Simulation summary

| Crystal | Functional | Remark | E_form [eV/atom] |
|---|---|---|---|
| L10 platinum manganese | DFT-PBE | doubtful: it includes the strain energy of another functional's geometry | -0.49 |